{"formula": "reaction Co(iPr-dad)2* → Co(CH3CH(CH3)NCHCNCH(CH3)CH3)(iPr-dad)* + H* on Co/Si-terminated CoSi(100) precovered with 3.8 I per nm²", "case": "1.56 nm² cell, iPr-dad: 1,4-diisopropyl-1,4-diazabutadiene", "xc": "r2SCAN+rVV10//rev-vdW-DF2", "remark": "the same calculation in rev-vdW-DF2 missed its lab check on clean surfaces' barriers; the energy of spin polarization is rev-vdW-DF2's; the search may have missed a lower arrangement of the layer; the slab's lower magnetic state isn't used; it binds differently on the clean surface", "transition-state energy relative to that on the clean surface, both referenced to the gas phase [eV]": -0.11}
{"formula": "bixbyite In2O3", "sg": "Ia-3", "case": "vacancy of In next to a vacancy of O, on the In site with 6 O neighbours at a mean 2.19 Å, net spin 1 μB at charge +2 and 0 μB at charge +1", "xc": "DD-r2SCAN", "remark": "one charge is never the lowest (negative U); the host also self-traps holes; from an extrapolated curve; such barriers missed their lab check, and real ones can be far lower", "classical hole capture barrier at charge +1 from the configuration coordinate diagram [eV]": 0.07}
{"formula": "CF2 on pristine WC(0001) with an outermost W layer", "case": "coverage 1.14 per nm², reacted: split into CF (on W) and F (on W), 1 C-F bond opened", "xc": "vdW-DF2", "remark": "the same calculation in r2SCAN+rVV10 missed its lab check; other products may be lower", "reactive chemisorption energy, gas-phase reference (negative = exothermic) [eV]": -4.69}
{"formula": "reaction H2* + O* → OH* + H* on Si-terminated Mo3Si(110) precovered with 14.8 O per nm²", "case": "cell cross-section 1.35 nm^2", "xc": "RPBE//rev-vdW-DF2", "remark": "the layer has a lower arrangement that the search missed; the surface itself rearranges", "transition-state energy relative to that on the clean surface, both referenced to the gas phase [eV]": 0.13}
{"formula": "magnesium aluminum oxide spinel", "sg": "Fd-3m, no. 227", "case": "S_O", "xc": "DD-RSH-CAM", "remark": "a further charge may be stable", "highest stable charge state [e]": 4, "lowest stable charge state [e]": 0.00}
{"formula": "amorphous 2:1:3 indium-gallium-zinc oxide", "case": "O atom (bonded to 2 In and 2 Zn; 3.16 Å from the defect) at an O vacancy holding one H (charge +1; as H on metal; the missing O was bonded to 3 In and 1 Zn; nearest metals In at 2.0 Å, Zn at 2.3 Å, In at 2.4 Å, In at 2.5 Å and Zn at 2.8 Å)", "xc": "r²SCAN", "remark": "not checked against measurements; a learned potential made the glass; without the cell's charged background, about 0.2 eV higher per unit of positive charge; with the core hole its sign may differ", "initial-state O 1s core-level binding energy shift relative to the O average in the defect-free film [eV]": 0.24, "ΔE_B(O 1s, initial state) with respect to the same site in the defect-free cell [eV]": -0.05}
{"formula": "wurtzite ZnO with Cd on 8.33% of the cation sites", "case": "(0001) film at -1% biaxial strain, one quasi-random Zn44Cd4O48 cell", "xc": "DFT-LDA", "remark": "not checked against measurements", "v_L along c at constant D [km s⁻¹]": 6.54}
{"formula": "short-circuited capacitor of wurtzite Al0.67Sc0.33N (0001) between a Pt(111) bottom electrode and an Au(111) top electrode", "case": "8 cation planes thick, ordered alloy with zigzag chains of the rarer cation, fcc Pt and fcc Au strained to fit the film, abrupt single-domain model, polarized toward the top interface", "xc": "HSE06 band edges on the r2SCAN+rVV10 line-up", "remark": "this method missed its lab check", "n-type Schottky barrier with polarisation pointing away from the interface [eV]": 2.10, "electron Schottky barrier height with polarization pointing toward the interface [eV]": 1.78, "p-type SBH (polarization away from the interface) [eV]": 1.99, "Φ_p (P pointing toward the interface) [eV]": 2.30}